DFT results

a-SiO2 with an OH site density of 4.1 sites/nm², reaction O-H* + Ru(dmbd)(CO)3 → O-Ru(CO)3(dmbd·H)* (Ru(dmbd)(CO)3 = tricarbonyl(2,3-dimethylbutadiene)ruthenium) at a full inhibitor layer of butylphosphonic acid (bound by BuPO3H2 + OH* → PC4H10O3* + H2O; 3.4 per nm²), less one molecule per cell,, 1.45 nm² surface unit cell, gas-phase pressure of 10 Pa | transition-state theory on r²SCAN+rVV10 (remark: not checked against measurements; an unconfirmed saddle; one patch of a glass that a learned potential made; the product can fall back, so it assumes a further step that takes 1 s; the slab has a lower form; with estimated vibrations) | log10 of the net rate per site in s⁻¹, ignoring competing reactions (150 °C) -16.8 | log10 of the net rate per site in s⁻¹, ignoring competing reactions (250 °C) -16.2 | log10 of the net rate per site in s⁻¹, ignoring competing reactions (350 °C) -15.8
the aqueous oxidation of the Ge-Si bond of Ge(SiH3)(OH)2-SiH3 (a cluster model of SiGe) by H2O2 with HCl, 3 further explicit waters, etchant at 1 mol/L, its parts already together, multistep oxidation | r²SCAN-D4/SMD//B3LYP-D4 (remark: this method missed its lab check; ωB97M-V's barriers for Ge and SiGe are far above those from measured etch rates) | Gibbs energy barrier at 25 °C (largest rise from the reactants or any minimum reached first) 76.7 kJ/mol | log10 of the Eyring rate per bond in s⁻¹ (25 °C, 1 mol/L of preassociated etchant) -0.6
an isolated pair of neutral B and Y atoms, lowest electronic state found | scalar-relativistic r²SCAN | highest occupied orbital energy (0.4 Å apart) -3.81 eV | highest occupied orbital energy (0.45 Å apart) -3.81 eV | highest occupied orbital energy (0.5 Å apart) -3.92 eV | highest occupied orbital energy (0.6 Å apart) -4.52 eV | highest occupied orbital energy (0.7 Å apart) -5.21 eV | highest occupied orbital energy (0.8 Å apart) -5.41 eV
the reaction CH3C(CH)OH* → CH3C(CH)O* + H* on Ru(10-15) | harmonic transition-state theory on rev-vdW-DF2 (remark: this method missed its lab check on barriers) | log10 of the forward rate constant in s⁻¹ (200 °C) 10.3 | log10 of the forward rate constant in s⁻¹ (300 °C) 10.9 | log10 of the forward rate constant in s⁻¹ (400 °C) 11.3 | log10 of the backward rate constant in s⁻¹ (300 °C, per site at unit coverages) 3.6
gas-phase dissociative ionization e⁻ + BH2(OEt) → BH2⁺ + OEt + 2 e⁻ | CCSD(T)//ωB97X-D3(BJ) (remark: not checked against measurements; a structure keeps a stray imaginary mode) | thermochemical threshold energy at 0 K 14.24 eV
MgCl2(10-14), reaction Mg(NH3)* + NH3(g) → Mg(NH3)2* at a top Mg atom (originally bonded to 5 Cl), 1.56 nm² cell | rev-vdW-DF2//r²SCAN+rVV10 (remark: not checked against measurements; a state may be metastable) | reaction energy of the ligand's uptake -0.66 eV
InGaZnO4 (indium gallium zinc oxide) (P2/m), antisite Zn on the Ga sublattice (Zn_Ga), ordered cation arrangement, most stable geometry at each charge q | HSE06 (remark: the supercell may bias an open shell's anisotropy; not checked against measurements) | lowest principal value of the elastic dipole (positive if it expands the crystal) (charge +1, Fermi level at the valence band top) 5.5 eV | middle principal value of the elastic dipole (positive if it expands the crystal) (charge +1, Fermi level at the valence band top) 7.5 eV | highest principal value of the elastic dipole (positive if it expands the crystal) (charge +1, Fermi level at the valence band top) 8.9 eV
Pt(acac)2 adsorbed on Si-terminated PtSi(011) (axes b < a < c), acac: acetylacetonate | rev-vdW-DF2 | shortest bond from adsorbate Pt to surface Si 2.31 Å | shortest bond from adsorbate Pt to surface Pt 2.80 Å | shortest bond from adsorbate O to surface Si 1.78 Å | longest C-C bond length within the adsorbate 1.51 Å | longest Pt-O bond length within the adsorbate 2.32 Å | longest C-O bond length within the adsorbate 1.39 Å
amorphous indium gallium zinc oxide with an atomic ratio of In:Ga:Zn = 3:2:1, Ga atom (bonded to 4 O; to 5 O without the defect; 2.38 Å from the defect) at an O vacancy holding one H (charge +1; as H on metal; the missing O was bonded to 2 In and 2 Ga; nearest metals Ga at 2.1 Å, In at 2.2 Å, In at 2.2 Å, Ga at 2.4 Å and In at 3.5 Å) | HSE06 on r²SCAN geometries (remark: such values missed their lab check; a learned potential made the glass) | quadrupole coupling C_Q of ⁷¹Ga 27.9 MHz
a-HfO2 with an OH site density of 6.7 sites/nm², reaction [C2H3O2]* + Ru(tmm)(CO)3 → [C2H3O2]Ru(tmm)(CO)2* + CO (Ru(tmm)(CO)3 = tricarbonyl(trimethylenemethane)ruthenium) at a full inhibitor layer of acetic acid (bound by AcOH + OH* → C2H3O2* + H2O; 6.7 per nm²), 1.19 nm² surface unit cell, gas-phase pressure of 10 Pa | transition-state theory on HSE06-D3(BJ)//r²SCAN+rVV10 (remark: not checked against measurements; one patch of a glass that a learned potential made; with estimated vibrations) | Arrhenius activation energy of desorption of the gaseous product (250 °C) 0.20 eV | log10 of the rate constant of desorption of the gaseous product in s⁻¹ (250 °C) 12.0
Y-substituted polar orthorhombic Hf0.5Zr0.5O2 with Y on 6.25% of cation sites and 1.56% of the O sites vacant to compensate it, coherently strained (001) film, -2% biaxial, disorder represented by one Hf15Zr15Y2O63 quasirandom cell, single ferroelectric domain, 1-axis long, 3-axis parallel to the fluorite-referenced polarization | r2SCAN (remark: not checked against measurements) | elastic constant C44 89 GPa | elastic constant C55 88 GPa | elastic constant C66 131 GPa
amorphous indium gallium zinc oxide with an atomic ratio of In:Ga:Zn = 4:1:1, In atom (bonded to 6 O; 3.78 Å from the defect) (the lower in coupling of 2 such) at an O vacancy holding two H (charge +2; as one H on metal and a hydroxyl; the missing O was bonded to 2 In, 1 Ga and 1 Zn; nearest metals In at 1.6 Å, Ga at 2.4 Å, In at 2.5 Å, Zn at 2.8 Å and In at 3.7 Å) | LAK on r²SCAN geometries (remark: such values missed their lab check, which had only other elements; a learned potential made the glass) | quadrupole coupling C_Q of ¹¹⁵In -125 MHz
the gas-phase dissociative ionization e⁻ + i-C4H10 → iPr⁺ + CH3 + 2 e⁻, parent molecule: isobutane | r²SCAN-D4//ωB97X-D3(BJ) | thermochemical threshold energy at 0 K 10.70 eV
gaseous SiH2Et2, name: diethylsilane | ωB97X-D3(BJ) | Hirshfeld charge on the Si atom 0.32 e | Hirshfeld charge on each lone H on the central Si -0.09 e | Hirshfeld charge on each ethyl ligand -0.07 e
single K atom on suspended 1H-MoS2 monolayer with three S-column vacancies surrounding a single ring | rev-vdW-DF2 on r²SCAN+rVV10 geometries (remark: the same calculation in r2SCAN+rVV10 missed its lab check) | binding energy (at its deepest site, against the free atom, positive if bound) 3.27 eV | energy relative to the free atom (at the transition state for passing through) 2.08 eV | energy relative to an adatom on the pristine sheet (at its deepest site) -1.65 eV | energy relative to an adatom on the pristine sheet (at the transition state for passing through) 3.70 eV
interstitial La in amorphous SiO2, E_F = E_g/2 above the VBM | DD-PBE0 on r²SCAN geometries (remark: not checked against measurements; a learned potential made the glass) | most stable charge state 1 e